DFT results

Calculations on osmium on the aluminum site in wurtzite aluminium nitride [P6_3mc] (charge -2, spin 3/2, about C3v symmetry, nucleus: Os with 4 N at 2.10 to 2.21 Å, part of the defect and with the most spin) with PBEsol on HSE06 geometries (remark: transition-metal guests' couplings missed their lab check; the orbital term is left out, and may be large; the isotropic part lacks core polarization) yield a b(¹⁸⁹Os) (with A∥ = a + 2b) of 9.46 MHz. With DD-PBE0 on HSE06 geometries, we obtain for osmium on the titanium site in rutile titanium(IV) oxide [P4_2/mnm] (charge +1, spin 3/2, about D2h symmetry, nucleus: Os with 6 O at 1.94 to 1.96 Å, part of the defect and with the most spin) (remark: transition-metal guests' couplings missed their lab check; the orbital term is left out, and may be large; the isotropic part lacks core polarization) a b(¹⁸⁹Os) (with A∥ = a + 2b) of -2.01 MHz.